{"compound": "disilicon dinitride oxide", "space_group": "No. 36", "system": "C_N center, C1-symmetric defect with net charge 0", "method": "RPBE at r2SCAN's lattice", "mean distance from C to 3 Si neighbours (for the defect's C) [Å]": 1.810}